Calculated properties

compound	symmetry	system	method	remark	result
zinc oxide	-	Pt<sub>Zn</sub>, charge -1, spin 1/2, about Cs symmetry, nucleus: O with 4 Zn at 1.96 to 1.99 Å, 3.09 Å from the atom with the most spin	r2SCAN on HSE06 geometries	in a test radical the isotropic part was over 25% off the all-electron value	isotropic ¹⁷O HFCC -47.3 MHz; anisotropic ¹⁷O hyperfine coupling constant b (A∥ = a + 2b) -7.06 MHz
amorphous In-Ga-O with In:Ga = 3:1	-	O atom (neighbours Ga at 1.86 Å (which has 3 O), In at 2.13 Å (5 O), In at 2.21 Å (5 O); 1.88 Å from the defect) at an O vacancy with one H 3.6 Å away (charge -1; as H on metal; the missing O was bonded to 3 In and 1 Ga; the metals nearest to the vacant site are Ga at 1.3 Å, In at 1.7 Å, In at 2.6 Å, In at 2.6 Å and In at 3.7 Å)	LAK on r2SCAN geometries	such values missed their lab check; a learned potential made the glass; metals trap two of the electrons, and in HSE06 such forms are almost never as stable as charge +1; the sign means little, as η is near 1	nuclear quadrupole coupling constant C_Q of ¹⁷O 3.71 MHz; electric field gradient asymmetry parameter 0.95
aqueous cleavage of the Si-H bond of Si(OSiH3)(SiH3)2-H (a cluster model of silicon's native oxide) by F⁻ with NH4⁺	-	3 further explicit waters, etchant at 1 mol/L, its parts already together, associative path	ωB97M-V/SMD//B3LYP-D4	this method missed its lab check	gas-phase electronic energy term in the Gibbs free energy barrier ΔG‡ at 25 °C 20.0 kJ/mol; solvation part of ΔG<sub>act</sub> (continuum model, T = 25 °C) 10.1 kJ/mol; zero-point energy contribution to the Gibbs free energy of activation at 25 °C -7.5 kJ/mol; ΔH‡_thermal (25 °C, excl. ZPE) 1.5 kJ/mol; -TΔS term in the Gibbs free energy barrier at 25 °C 50.9 kJ/mol
magnesium oxide	-	nearest-neighbor Ga<sub>Mg</sub>–Li<sub>Mg</sub> pair, charge -1, spin 1/2, about C2v symmetry, nucleus: Mg with 6 O at 2.05 to 2.11 Å, 4.23 Å from the atom with the most spin, mean of 2 alike	r2SCAN on HSE06 geometries	this charge is never the stable one; the isotropic part lacks core polarization	isotropic hyperfine constant a(²⁵Mg) -7.05 MHz; ²⁵Mg axial hyperfine parameter b (A∥ = a + 2b) -0.33 MHz
Cu2O	Pn-3m	Cl on O's site next to interstitial H, charge -2, atom: O with 5 Cu at 1.86 to 2.34 Å, part of the defect	r2SCAN ΔSCF	such values missed their lab check	O 1s BE shift vs. pristine crystal -2.54 eV; initial-state term of ΔE<sub>B</sub>(O 1s) (defective minus perfect crystal) -2.33 eV; screening contribution to the O 1s binding-energy shift with respect to the pristine crystal -0.21 eV
amorphous Si4O5N2	-	reaction Si-O + H2 → Si-H + H-O of one molecule with one Si-O bond, at one 1.62 Å bond picked as typical, with the attacked Si bonded to 3 O and 1 N, and the leaving O to 2 Si at an angle of 124° to the bond	PBE0-D3(BJ) on r2SCAN+rVV10 geometries	not checked against measurements; a learned potential made the glass	encounter complex energy relative to the infinitely separated molecule and glass -0.09 eV
indium gallium zinc oxide	R3m	Be<sub>Ga</sub>, ordered model, charge -1, no free-carrier scattering, 1e20 defects/cm³	HSE06 (partly with r2SCAN force constants) + T-matrix and Boltzmann transport	the same calculation in r2SCAN missed its lab check on dopants that give free carriers; the defect's scattering is probably a little low; the real, disordered material conducts heat much less well	average rate of phonon scattering by defects at 1.5 THz 2.0 ns⁻¹
initially clean amorphous Al<sub>2</sub>O<sub>3</sub> with 0.9 O atoms per nm² each replaced by 2 Br	-	1.11 nm² cell	r2SCAN+rVV10	a rebuilt layer, which a real surface needn't reach; one patch of a glass that a learned potential made	number of broken back bonds per cell 1
clean GaAs(111)B-2×2	-	reaction GaCl3(g) → GaCl2* + Cl* (dissociative adsorption) at two atoms of one trimer (bare As and bare As), 1.66 nm² cell	transition-state theory on RPBE//r2SCAN+rVV10	r2SCAN+rVV10 missed its lab check on barriers	log10 of the reaction rate per free site in s⁻¹ from the gas at 1 Torr and 400 °C -7.8; log10 of the reaction rate per free site in s⁻¹ from the gas at 1 Torr and 550 °C -6.0; log10 of the reaction rate per free site in s⁻¹ from the gas at 1 Torr and 700 °C -4.7
β-Si<sub>3</sub>N<sub>4</sub>(0001) surface with 6.0 NH<sub>2</sub>/nm² and 6.0 NH/nm²	-	reaction Ta-N-H* + AlMe3 → Ta-N-AlMe2* + CH4 (next cycle's ligand exchange; following N-H* + TaCl5 → N-TaCl4* + HCl and then N-TaCl4* + NH3 → N-TaCl3(NH2)* + HCl and then N-TaCl3(NH2)* + NH3 → N-TaCl2(NH2)2* + HCl and then N-TaCl2(NH2)2* + NH3 → N-TaCl(NH2)3* + HCl and then N-TaCl(NH2)3* + NH3 → N-Ta(NH2)4* + HCl; the grafted Ta is bonded to one NH of the surface), 1.50 nm² cell	r2SCAN+rVV10	-	vacuum-aligned highest occupied eigenvalue of the initial slab -4.36 eV; slab LUMO energy relative to vacuum before the reaction step -0.98 eV; top of the slab's occupied states referenced to vacuum after the step once any gaseous product has left -5.19 eV; lowest unoccupied eigenvalue of the final-state slab (E<sub>vac</sub> = 0, any gas-phase product removed) -1.91 eV
Y<sub>2</sub>O<sub>3</sub>(111) (bixbyite phase, hydroxylated, 3.1 μ-OH/nm²) + 1.0 adsorbed HCl/nm²	-	1.94 nm² cell	HSE06//r2SCAN+rVV10	a rebuilt layer, which a real surface needn't reach	vacuum level offset between the modified and unmodified surfaces (modified minus unmodified), referenced to the bulk-like region of the slab 0.31 eV
antimony telluride	R-3m	tetradymite structure, in tension along [10-10], other stresses relaxed	rev-vdW-DF2	past the first instability in r2SCAN+rVV10	true axial stress σ<sub>t</sub> under 7.5% tensile strain 3.28 GPa; true axial stress σ<sub>t</sub> under 10% tensile strain 3.93 GPa; true axial stress σ<sub>t</sub> under 12.5% tensile strain 4.19 GPa; true axial stress σ<sub>t</sub> under 15% tensile strain 4.60 GPa; true axial stress σ<sub>t</sub> under 17.5% tensile strain 4.99 GPa; true axial stress σ<sub>t</sub> under 20% tensile strain 5.38 GPa